Calculated properties

zincblende indium phosphide, Be-Si pair (BeIn–SiIn), charge 0, Cs symmetry, local vibrational mode: the 2nd highest of 12 found about its light atoms by r2SCAN (remark: further local modes may be missing; the cell may be too small) → angle of the motion from a ⟨100⟩ direction (for the defect's Be) 13 degrees